DFT results

With transition-state theory on HSE06-D3(BJ)//r2SCAN+rVV10, we obtain for the etch step F2(g) → F (on a further Ge) + F (on a further H), with the surface's Ge-Ge and Ge-H parted, which frees HF, with the surface's Ge-Ge formed (the first reaction of F2 near the Ge-Ge back bond of (*Ge)(*GeH)GeF2; once the site has reacted with 1 HF) on Ge(110) with a monolayer of H (one on each outermost Ge atom) (1.36 nm² cell) (remark: r2SCAN+rVV10 missed its lab check on barriers; another bond may react more easily; its electronic state is in doubt; the saddle may be that of another motion) a log10 of the rate of crossing the barrier in s⁻¹ (from the gas at 1 Torr, per free site, 25 °C) of 4.3, a log10 of the rate of crossing the barrier in s⁻¹ (from the gas at 1 Torr, per free site, 250 °C) of 4.2 and a log10 of the rate of crossing the barrier in s⁻¹ (from the gas at 1 Torr, per free site, 600 °C) of 4.3.
With transition-state theory on r2SCAN+rVV10, we obtain for the reaction O-Zr(C5H5)(NMe2)2* + NH3 → O-Zr(NH2)(NMe2)2* + CpH (co-reactant's ligand exchange; following O-H* + ZrCp(NMe2)3 → O-Zr(C5H5)(NMe2)2* + HNMe2; the grafted Zr is bonded to one O of the surface) on α-cristobalite SiO2(101) surface with 4.9 single silanol groups/nm² (1.63 nm² cell) (remark: this method missed its lab check on barriers; a barrierless path may exist; a higher saddle may lie on the way; the products lie above the transition state) a log10 of the rate of crossing the barrier in s⁻¹ (from the gas at 1 Torr, per free site, 100 °C) of -8.3, a log10 of the rate of crossing the barrier in s⁻¹ (from the gas at 1 Torr, per free site, 200 °C) of -5.9, a log10 of the rate of crossing the barrier in s⁻¹ (from the gas at 1 Torr, per free site, 300 °C) of -4.3, a log10 of the rate of crossing the barrier in s⁻¹ (from the gas at 1 Torr, per free site, 400 °C) of -3.2, a log10 of the rate constant of crossing the barrier in s⁻¹ (from the adsorbed state, 100 °C) of -6.5 and a log10 of the rate constant of crossing the barrier in s⁻¹ (from the adsorbed state, 200 °C) of -2.4.